DFT results

Crystal & Symmetry & Case & Functional & Remark & Result \\
\hline
reactant complex of the gas-phase ligand exchange VOCl3 + Al(N(CH3)2)3 → VO(N(CH3)2)Cl2 + Al(N(CH3)2)2Cl & - & singlet state & PBE0-D3(BJ)//ωB97X-D3(BJ) & not checked against measurements & H(298 K) − ΣH(free reactants, 298 K) -70.6 kJ/mol \\
amorphous InGaZnO4 with an amorphous SiO2 overlayer & - & O atom (bonded to 2 Zn at 1.94 to 2.06 Å, 1 Ga at 1.97 Å and 1 In at 2.14 Å; 2.8 Å from the defect's centre; 3.4 Å into the amorphous InGaZnO4 from the interface) at an O vacancy with added N (charge -1; 0.9 Å into the amorphous InGaZnO4 from the interface) in a stack & r²SCAN ΔSCF on HSE06 geometries & atoms' shifts narrowly missed their lab check; one small model of the interface & O 1s chemical shift relative to the same atom in the absence of the defect -0.56 eV \\
F-terminated Si(100)-(2×1) (one F per dimer atom) & - & N atom (bonded to 2 C and Zr, and to Si of the surface) of intact adsorbed Zr(NMe2)4, θ = 0.85 nm⁻² & HSE06 ΔSCF on r²SCAN+rVV10 geometries & not checked against measurements; at best metastable, as a reacted form is lower & ΔEb(N 1s) vs. gas-phase Zr[N(CH3)2]4 (N bonded to 2 C and Zr) 2.23 eV \\
a single Zr adatom at an A step (with a square microfacet) of Ir(111) & - & - & transition-state theory on PBEsol with r²SCAN+rVV10's prefactor & the same calculation in r2SCAN+rVV10 missed its lab check on barriers & hop-over (roll-over) step-descent rate per path at 25 °C 0.013 s⁻¹; hop-over (roll-over) step-descent rate per path at 100 °C 9.8 s⁻¹; hop-over (roll-over) step-descent rate per path at 250 °C 18000 s⁻¹; hop-over (roll-over) step-descent rate per path at 400 °C 1.2e+06 s⁻¹ \\
gaseous Y(NH2)(OiPr)2⁻ & - & doublet, anion of: amidodiisopropoxoyttrium & ωB97X-D3(BJ) & - & Y Hirshfeld charge 0.21 e; net Hirshfeld charge on the amido (NH2) group -0.37 e; Hirshfeld charge on each isopropoxo ligand -0.42 e; net Hirshfeld spin population at the Y site 0.92; Hirshfeld spin population of the amido group 0.02; Hirshfeld spin population on each isopropoxo ligand 0.03 \\
Rh & Fm-3m & solute Sn on the (111) surface, unreconstructed, with the B step (close-packed, with a triangular microfacet), on the vicinal (332) surface with terraces 12.3 Å wide, one Sn per 8.0 Å of step, with Sn as an adatom on the terrace, in an hcp hollow & DFT-PBEsol & - & Δz above the unrelaxed top layer of the terrace 2.06 angstrom; minimum Sn-Rh distance 2.63 angstrom \\
unsupported 6-cation-layer (100) slab cleaved from ferroelectric o-Hf0.5Zr0.5O2 (Pca21) & - & polar axis c, Hf and Zr in alternate planes, 1×2 cell, bare, doped with 1 Y for Hf and 1 interstitial H per 51 Å² cell, dopants in the middle layers & r²SCAN on r²SCAN+rVV10 geometries & not checked against measurements; the doped film is only metastable & solution energy, taking up bixbyite Y2O3 and H2O and giving off monoclinic HfO2 0.262 eV per Y \\
In-Zn-O in the amorphous phase (In:Zn at. ratio 2:1) & - & O atom (bonded to 4 In at 2.12 to 2.22 Å), melt-quench model no. 7, without defects & r²SCAN with semicore states & such values missed their lab check; a learned potential made the glass & ¹⁷O quadrupolar coupling constant C_Q 3.21 MHz \\